r2SCANh gives In$_2$Ga$_5$As$_2$Sb$_5$ [Imm2, no. 44] a computed widest gap near the Fermi level of 0.338 eV and a computed gap between filled and empty levels of 0.338 eV.
r2SCAN meta-GGA predicts that neutral $\mathrm{Vac_{O}}$ in RaPdO$_3$ [P6$_3$mc, no. 186] (supercell size: 30 atoms) has a mean outward shift of the defect site's first shell of neighbours of -0.038 Å and a largest shift of a host atom of 0.168 Å.
MACE-MPA-0+D3(BJ) (machine-learned potential) predicts that Sb2STe2 [Pm] has a formation energy of -0.19 eV/atom.
HISS predicts that the (1 1 0) NiTeO$_4$ surface [Imma, no. 74] (6.4-Å-thick slab) (remark: not the ground state) has a largest spin moment on one atom of 1.067 μB.
optB88-vdW predicts that $\mathrm{Ru_{Lu}}$ in fergusonite lutetium orthotantalate [C2/c, no. 15] (1 in every 4 substituted) has a net spin moment of the cell of 1 μB and a largest spin moment on one atom of 0.828 μB.
r2SCAN meta-GGA gives Cd4ZrSc3Bi4 [I-42m] a volume of 26.2 Å³/atom.
HSE06 hybrid DFT predicts that the (1 0 0) CaAuCuGe$_2$ surface [I-4m2, no. 119] (10.6-Å-thick slab) has a computed band gap of 0.00 eV.
DFT (PBEsol) predicts that a Ge_Sn center in Cu2HgSnTe4 [I-42m] (1 in 4) has a substitution energy of 0.30 eV.
GLLB-SC gives MoWS2Se2 [P2/m] a hole mass (harmonic mean over directions) of 0.939 m_e.
r2SCAN meta-GGA gives $\mathrm{Se_{S}}$ in Sc$_2$InS$_4$ [I4$_1$/amd, no. 141] (1 in every 16 substituted) a density of states within about 0.4 eV of the Fermi level of 0.384 states/eV per atom.
PET-OMat-S (machine-learned potential) predicts that InSn$_3$Se$_4$ [P4/mmm, no. 123] has a volume of 27.4 Å³/atom.
DFT-LDA gives MgZr$_2$N$_3$ [Pnma, no. 62] a density of states within about 0.4 eV of the Fermi level of 0.169 states/eV per atom.